Calculated properties

Within r2SCAN0, WMoO6 (R3m) (-1.5% biaxial strain in the (0001) plane) is found to have a calculated smallest direct gap of 4.319 eV.

Ga4AlInN6 (Cmmm) was studied in GW (G₀W₀@r2SCAN), where its calculated smallest direct gap equals 2.527 eV.

AuInS<sub>2</sub> (P4<sub>2</sub>/m, No. 84) (under biaxial strain of -0.5% in the (001) plane) was studied in HSE, where its calculated smallest direct gap equals 4.180 eV and its hole mass (harmonic mean over directions) equals 1.502 m_e.

Within HSE, ilmenite-type ZnTiO3 (R-3) (+3% biaxial strain in the (0001) plane) is found to have a calculated smallest direct gap of 4.754 eV, a hole mass (harmonic mean over directions) of 1.705 m_e, an energy relative to the unstrained cell of 23.41 meV/atom and a mean in-plane stress, positive in tension of 12.30 GPa. When unstrained ZnTiO3 (R-3) is measured, the band gap is 3.1 eV.